Simulation summary

Sr3Ga2O6 (I4/mmm), substitutional nitrogen on the oxygen site (NO), on the 8g position, fractional coordinates 0, 0.5, 0.08 | HSE06 hybrid DFT | charge-state transition level (-1/0) referenced to the VBM 2.06 eV | charge-state transition level (-1/0) under the CBM 0.79 eV
CsErS2 (P63/mmc), S migration by the vacancy mechanism, charge: -2, path: the easiest that leads in all three directions | r2SCAN+rVV10 on a learned potential's paths | energy barrier for 3D migration 3.68 eV